Computed values

melt-quenched amorphous InGaZnO4 (quench rate 270 K/ps), Ga atom (bonded to 4 O; 3.88 Å from the defect) at an O vacancy (charge +2; the missing O was bonded to 1 In and 2 Zn; nearest metals Zn at 1.9 Å, Zn at 2.3 Å, In at 2.4 Å, Zn at 3.3 Å and In at 3.3 Å); LAK on r2SCAN geometries (remark: such values missed their lab check; a learned potential made the glass); quadrupole coupling C_Q of ⁷¹Ga: 19.9 MHz